tetragonal MoAlP (space group P4/nmm, #129) | DFT-r2SCAN | calculated band gap: 0.00 eV
tetragonal Al2TeS4 (space group I4/m, #87) | HSE06+D3 | energy of formation: -0.84 eV/atom